Calculated properties

r2SCAN meta-GGA run on tetragonal Ni₅Zn₄In (No. 123) finished: EFG Vzz (In) = -4.79 ×10²¹ V/m², asymmetry parameter η of the In EFG tensor = 0.00, absolute value of eQV_zz/h at the indium nucleus = 89.4 MHz, highest nuclear quadrupole resonance frequency of indium = 14.9 MHz
r2SCAN+rVV10 run on monoclinic AgI₂Br (No. 14) finished: Bader partial charge averaged over Ag sites = 0.44 e, Bader partial charge averaged over I sites = 0.00 e, Bader partial charge averaged over Br sites = -0.44 e